Calculated properties

CaInAlF6 (P312) by HSE06 hybrid DFT => calculated direct band gap 5.26 eV, calculated SOC-corrected band gap 5.08 eV
Hg2AsCl2 (C2/m) by r²SCAN+SOC => r2SCAN band gap with spin-orbit coupling 1.58 eV
MgNi6Sn6 (P6/mmm) by r2SCAN meta-GGA => C11 184 GPa, C12 84.5 GPa, C13 77.7 GPa, C33 271 GPa, C44 32.2 GPa
IrPdGa2 (P4/mmm) by r2SCAN meta-GGA => formation enthalpy -0.5 eV/atom
ordered Ba0.5Ca0.5Au5 (Pmmm) by r2SCAN meta-GGA => average Bader volume per Ba atom 24.9 Å3, average Bader volume per Ca atom 14.9 Å3, average Bader volume per Au atom 21.7 Å3
Mn3Au5 (P4/mmm) by r2SCAN meta-GGA (remark: metallic, and in good metals electrons carry most of the heat) => Pugh's ratio B/G 3.80, longitudinal sound velocity 3.49 km/s, transverse wave speed c_T 1.54 km/s, Debye sound velocity v_D 1.74 km/s, Debye temperature θ_D 203 K, glass limit of κ_lat 0.56 W m⁻¹ K⁻¹
La7TcBr12 (R-3) by r²SCAN+rVV10 => splitting between the top valence band and the next same-spin band 0.05 eV
Ba2BiTaO6 (R-3) by r²SCAN shifted to the HSE06 gap => refractive index perpendicular to the c axis at 589 nm 2.28, RI at 589 nm (along c) 2.26
Ni3Rh (C2/m) by r2SCAN meta-GGA => CIE L* 87, a* 0.00, b* coordinate in CIELAB colour space -1, metric chroma C*_ab 1
Na2NbPN4 (I-4) by r2SCAN meta-GGA => cell volume per atom 14 Å³ per atom
CsBaNbO4 (P2_1/m) by r²SCAN+rVV10 => formation energy relative to the convex hull 109 meV/atom, atomisation energy per atom 5.85 eV/atom, theoretical density 4.40 g/cc
K2HgCl2F2 (Pbam) by r²SCAN shifted to the HSE06 gap => refractive index n along [100] at λ = 589 nm 1.73, refractive index for 589 nm light polarised parallel to the b-axis 1.64, RI at 589 nm (along c) 1.74
TlHfPS5 (P-1) by r²SCAN+rVV10 => C24 0.3 GPa, C25 -0.6 GPa, C26 -1.2 GPa, C34 4.9 GPa, C35 2.9 GPa, C36 -2.6 GPa
VP4O12 (C2/c) by r²SCAN+U => average Bader volume per V atom 6.9 Å3, average Bader volume per P atom 2.9 Å3, average Bader volume per O atom 16.2 Å3
calcium orthogermanate (Ca2GeO4) (Fddd) by r²SCAN shifted to the HSE06 gap => long-wavelength limit of the optical refractive index n_∞ 1.74, ε_∞ 3.02, n(589 nm) 1.76, Δn (long-wavelength limit) 0.016, double refraction for 589 nm light 0.017, Abbe number (ν_d) 49
Ca2AlGeP (P21/m) by r2SCAN meta-GGA => r2SCAN E_g w/o SOC 0.27 eV
Rb2Bi2PaS6 (C2/m) by r²SCAN+rVV10 => formation energy relative to the convex hull 28 meV/atom, atomisation energy per atom 4.12 eV/atom, theoretical density 4.99 g/cc, ΔE_f with SOC -1.136 eV/atom
LaCuAu (P-6m2) by r2SCAN meta-GGA => Cu quadrupolar coupling constant C_Q (absolute value) 36.6 MHz, highest ν_NQR(Cu) 18.3 MHz
Y2AgAu (P4/mmm) by r2SCAN meta-GGA => d_NN(Y–Ag) 3.12 Å, d_NN(Y–Au) 3.12 Å
dittmarite-type KMnPO4·H2O by r²SCAN+U shifted to the HSE06 gap => refractive index n along [100] at λ = 589 nm 1.62, refractive index for 589 nm light polarised parallel to the b-axis 1.61, RI at 589 nm (along c) 1.63
Y2CoAl3 (R-3m) by r2SCAN meta-GGA => per-atom electron population of the occupied Y(4d) states 2.2, centre of gravity of the occupied Y 4d states with respect to the Fermi energy -1.91 eV, per-atom electron population of the occupied Co(3d) states 7.8, centre of gravity of the occupied Co 3d states with respect to the Fermi energy -1.88 eV, per-atom electron population of the occupied Al(3p) states 2.4, centre of gravity of the occupied Al 3p states with respect to the Fermi energy -2.81 eV
Ba2Au6AlBi (R-3m) by r2SCAN meta-GGA => per-atom electron population of the occupied Ba(5p) states 6.0, centre of gravity of the occupied Ba 5p states with respect to the Fermi energy -14.13 eV, per-atom electron population of the occupied Au(5d) states 9.8, centre of gravity of the occupied Au 5d states with respect to the Fermi energy -4.52 eV, per-atom electron population of the occupied Al(3p) states 2.7, centre of gravity of the occupied Al 3p states with respect to the Fermi energy -3.79 eV
HfVRhAl (F-43m) by r2SCAN meta-GGA => formation enthalpy -0.8 eV/atom
KFeIrO6 (C2) by r²SCAN+U => formation energy relative to the convex hull 107 meV/atom, theoretical density 4.74 g/cc, ΔE_f with SOC -1.112 eV/atom
LaPd2B2C (I4/mmm) by r2SCAN meta-GGA => electric field gradient V_zz at La 4.94 ×10²¹ V/m², asymmetry parameter η of the La EFG tensor 0.00, La quadrupolar coupling constant C_Q (absolute value) 24.6 MHz, highest ν_NQR(La) 5.27 MHz, electric field gradient V_zz at Pd 14.2 ×10²¹ V/m², asymmetry parameter η of the Pd EFG tensor 0.00
C19H16O2 (P-1) by r²SCAN+rVV10 => C45 1.4 GPa, C46 0.9 GPa, C56 2.0 GPa
La4N2Te3 (Pnma) by r²SCAN+rVV10 => C11 93.9 GPa, C12 27.3 GPa, C13 37.6 GPa, C22 95.9 GPa, C23 35.3 GPa, C33 93.8 GPa
BaMg2InGa (I4mm) by r2SCAN meta-GGA => ε″ (interband, 3 eV) 11, ε″ (interband, 5 eV) 3.9
SrCoTeO5 (C2/c) by r²SCAN+U => per-atom electron population of the occupied O(2p) states 5.1, centre of gravity of the occupied O 2p states with respect to the top of the valence band -3.12 eV
ordered K0.5Na0.5YF4 (Pmmm) by r2SCAN meta-GGA => average Bader volume per K atom 16.7 Å3, average Bader volume per Na atom 8.8 Å3, average Bader volume per Y atom 12.1 Å3, average Bader volume per F atom 14.8 Å3
SiH2ClF (Cmc2_1) by r²SCAN+rVV10 => energy separation ΔE to the next valence band 0.53 eV
Ca2HoSbO6 (R3) by r2SCAN meta-GGA (remark: 4f levels left out) => calculated band gap 4.5 eV